{"formula": "orthorhombic Y3ZrN4", "sg": "Cmmm, no. 65", "xc": "r²SCAN", "r2SCAN electron-phonon resistivity at 300 K in the lowest-resistivity direction [uOhm cm]": 16.22}
{"formula": "monoclinic Ca4FeAl5Si6O24(OH)2", "sg": "Pm, no. 6", "xc": "r2SCAN+U", "net magnetization [Bohr magnetons per atom]": 0.00}
{"formula": "tetragonal SrCu2S2", "sg": "I41/amd, no. 141", "xc": "r²SCAN", "crystallographic density Dx [g cm⁻³]": 4.19, "ΔE vs. competing phases [meV per atom]": 42, "cohesive energy [eV per atom]": 4.18}
{"formula": "triclinic K2GeSi6O15", "sg": "P-1, no. 2", "xc": "DD-RSH-CAM with spin-orbit coupling", "calculated Eg [eV]": 9.27}
{"formula": "orthorhombic MgZr2O5", "sg": "Cmcm, no. 63", "xc": "r²SCAN", "aa component of the lattice thermal conductivity tensor at 300 K (BTE with r2SCAN force constants) [W/(m K)]": 10.25, "lattice thermal conductivity along the b axis at 300 K (BTE, r2SCAN) [W/(m K)]": 8.14, "κL along c at 300 K (r2SCAN-BTE) [W/(m K)]": 10.02, "thermal-conductivity-weighted median phonon mean free path at 300 K from r2SCAN BTE calculations [nm]": 72.5, "directionally averaged lattice thermal conductivity κl at 300 K for a monoisotopic composition (Peierls–Boltzmann equation, r2SCAN) [W/(m K)]": 9.53, "4-phonon to total scattering rate ratio for heat-carrying modes (phonon BTE, r2SCAN, 300 K) [%]": 8.3}
{"formula": "Ca2LaRuO6", "sg": "Pc", "xc": "r²SCAN", "largest site-resolved magnetic moment [Bohr magnetons]": 1.60, "μ0M [T]": 0.00, "energy gain of the FM state over the most stable alternative spin configuration [meV per magnetic atom]": -14}
{"formula": "tetragonal YPtGa5", "sg": "P4/mmm, no. 123", "case": "(1 1 2)-oriented surface", "xc": "r²SCAN", "surface energy per unit area [J m-2]": 0.88}
{"formula": "Li2NiMnTi2O8", "sg": "C2/m", "xc": "Boltzmann equation in r2SCAN+U", "proportion of κ_lat due to intermode phonon tunnelling at 300 K (Boltzmann transport, r²SCAN+U) [%]": 8.00, "average frequency-normalised phonon broadening at 300 K from r2SCAN+U Boltzmann transport calculations [%]": 3.40}
{"formula": "CuMgP2O7", "sg": "P21/c", "xc": "r2SCAN+U", "volume per atom [Å^3/atom]": 10.8}
{"formula": "tetragonal KInTe2", "sg": "I4/mcm, no. 140", "xc": "r2SCAN+rVV10", "shear modulus [GPa]": 14, "modulus of elasticity [GPa]": 35}
{"formula": "triclinic Ag2CrCl6", "sg": "P-1, no. 2", "xc": "HSE", "remark": "without spin-orbit coupling", "minimum vertical separation between the two lowest conduction bands near the CBM (HSE06, up to 5 eV) [eV]": 2.48, "average in-plane electron effective mass (HSE06) [mₑ]": 2.43}
{"formula": "rhombohedral ZnAlPS", "sg": "R3m, no. 160", "xc": "r2SCAN's bands fitted to HSE06's (with spin-orbit coupling)", "HSE06 band gap of the underlying bands, including spin–orbit coupling [eV]": 2.96}
{"formula": "orthorhombic Pd4SnSb3", "sg": "Imm2, no. 44", "case": "(0 1 3)-oriented surface", "xc": "r²SCAN", "surface energy per unit area [J m-2]": 0.88}
{"formula": "tetragonal Tc8Co", "sg": "I4/mmm, no. 139", "case": "(4 1 1)-oriented surface", "xc": "r²SCAN", "surface energy per unit area [J m-2]": 2.30}
{"formula": "MgSnAs2", "sg": "P-4m2", "xc": "r2SCAN+rVV10", "formation enthalpy [eV per atom]": -0.38}
{"formula": "LiMgAlF6", "sg": "P321", "xc": "HSE", "calculated Eg [eV]": 10.51}
{"formula": "hexagonal Hf6NiBi2", "sg": "P-62m, no. 189", "xc": "Eliashberg theory (on r2SCAN's linear response, with PBEsol's spin-orbit correction)", "electron–phonon coupling constant times mean square phonon energy (r2SCAN, including any spin–orbit correction) [meV²]": 75, "ω_log (r2SCAN, with any SOC correction) [meV]": 11.3}
{"formula": "R-Nb2O5", "sg": "C2/m", "xc": "r2SCAN0", "calculated smallest direct gap [eV]": 5.64, "crystallographic density Dx [g cm⁻³]": 4.59, "ΔE vs. competing phases [meV per atom]": -84, "measured": "Nb2O5 (orthorhombic, Pbam): band gap = 3.5 eV; Nb2O5 (phase not stated): density = 4.47 g/cm³"}
{"formula": "PbCd2O4", "sg": "Imma", "xc": "HSE", "formation enthalpy [eV per atom]": -0.97}
{"formula": "tetragonal Cu2MgSnSe4 (copper magnesium tin selenide)", "sg": "I-4, no. 82", "case": "wavelength: 230", "xc": "HSE06 with independent particles", "α_HSE06(230 nm) [per μm]": 72.86, "ε∞ (HSE06-IPA)": 7.00}
{"formula": "rhombohedral Ba2Hf7O16", "sg": "R-3, no. 148", "xc": "r²SCAN", "lattice thermal conductivity along the most conductive direction at 300 K (BTE, r2SCAN) [W/(m K)]": 6.15}
{"formula": "tetragonal ordered CuGa0.5Al0.5Se2", "sg": "I-4, no. 82", "xc": "AMSET without the carriers' screening of phonons (r2SCAN's bands fitted to HSE06's, with spin-orbit coupling)", "relative contribution of polar optical phonons to electron scattering in the pure crystal at 600 K [%]": 94, "best-to-worst-axis S²σ ratio at 600 K from AMSET, at the electron concentration that maximizes the best-axis S²σ": 1.0, "(S²σ)_max along the best-performing axis (n-type, T = 600 K, AMSET) [μW/(cm K²)]": 7.3, "electrical conductivity at an electron concentration of 10¹⁹ cm⁻³ and 600 K (AMSET) [S/cm]": 266, "μe (n = 10¹⁹ cm⁻³, 600 K, AMSET) [cm² V⁻¹ s⁻¹]": 166}
{"formula": "orthorhombic Cd3MnTe4", "sg": "Pmm2, no. 25", "xc": "r2SCAN+rVV10", "remark": "without scattering by spins", "aa component of the lattice thermal conductivity tensor at 300 K (BTE with r2SCAN force constants) [W/(m K)]": 4.20, "lattice thermal conductivity along the b axis at 300 K (BTE, r2SCAN) [W/(m K)]": 3.46, "κL along c at 300 K (r2SCAN-BTE) [W/(m K)]": 3.49, "directionally averaged lattice thermal conductivity κl at 300 K for a monoisotopic composition (Peierls–Boltzmann equation, r2SCAN) [W/(m K)]": 3.76, "lattice thermal conductivity along the most conductive direction at 300 K (BTE, r2SCAN) [W/(m K)]": 4.20}
{"formula": "Ni19Ge12", "sg": "C2", "xc": "r²SCAN", "r²SCAN fraction of the positive part of CTE(300 K) compensated by modes with γi < 0 [%]": 0.00, "mean linear thermal expansion coefficient at 300 K within the full quasi-harmonic approximation (r2SCAN) [×10⁻⁶ K⁻¹]": 13.4, "CTE-mismatch stress per kelvin on a Si substrate (r2SCAN CTE) [MPa/K]": 2.47}